Simulation summary

Compound, Space group, System, Theory, Remark, Surface energy [J/m²]
(101)-oriented strontium iron arsenide surface, "I4/mmm, no. 139", 3.8 Å film, GGA-PBE, doubtful, 1.10
CsCuO, Cmcm, "(100) surface, 11.8 Å film", PET-OMat-S (machine-learned potential), -, 0.20
(010)-oriented Nb₂AsP surface, "Imm2, no. 44", 5.1 Å film, optB88-vdW, doubtful: it includes the strain energy of another functional's geometry, 2.64
(001)-oriented W₂MoSi₆ surface, "C222, no. 21", 13.2 Å film, GGA-PBEsol, -, 2.27
SrBiO2Br, Cmcm, "(100) surface, 11.7 Å film", GGA-PBE, -, 0.78
(001)-oriented MoCrSiGe surface, "P2₁, no. 4", 14.5 Å film, GGA-PBEsol, doubtful: it includes the strain energy of another functional's geometry, 2.57
(112̄0)-oriented In₂PAs surface, "R3m, no. 160", 4.2 Å film, PET-OMAD-S+D3(BJ) (machine-learned potential), -, 0.75
(010)-oriented PdNiSi₂ surface, "Pmc2₁, no. 26", 5.8 Å film, PET-OMat-S (machine-learned potential), -, 1.54
MnFePdSi, F-43m, "(110) surface, 4.1 Å film", RPBE, doubtful: it includes the strain energy of another functional's geometry, 1.38
HfWN2, P-6m2, "(11-20) surface, 4.4 Å film", GGA-PBE, -, 2.47
(110)-oriented NiAgCu₂ surface, "P4mm, no. 99", 5.7 Å film, MACE-MPA-0 (machine-learned potential), -, 1.22
(100)-oriented D022 tantalum trialuminide surface, -, 7.7 Å film, GGA-PBEsol, doubtful: it includes the strain energy of another functional's geometry, 2.17
(112̄0)-oriented PbSnSSe surface, "R3m, no. 160", 8.4 Å film, GGA-PBEsol, -, 0.30
(100)-oriented monoclinic aluminum orthoniobate surface, -, 17.5 Å film, GGA-PBE, -, 1.37
SrHfO3, Pnma, "(001) surface, 5.7 Å film", r²SCAN, -, 1.32
(010)-oriented zirconium orthogermanate surface, "Cmmm, no. 65", 13.5 Å film, SevenNet-0+D3(BJ) (machine-learned potential), -, 1.23